First-principles data

CoSi2 (Fm-3m), fluorite-type structure, under a constant hydrostatic pressure of 4 GPa, in shear on (001) along [110], other stresses relaxed, stress and strain counted from the hydrostatic state
functional: DFT-r2SCAN
remark: past the first instability in r2SCAN
bond length d of the most stretched Si–Si pair at a shear strain of 14%: 2.846 Å

Si (Fd-3m, cubic), periodically ordered alloy containing 1 C_Si per 32 Si lattice sites, neutral Si31C cell of symmetry I-43m, in shear on (111) along [11-2], other stresses relaxed
functional: DFT-r2SCAN
bond length d of the most stretched Si–Si pair at a shear strain of 38.5%: 2.513 Å
bond length d of the most stretched Si–Si pair at a shear strain of 42%: 2.520 Å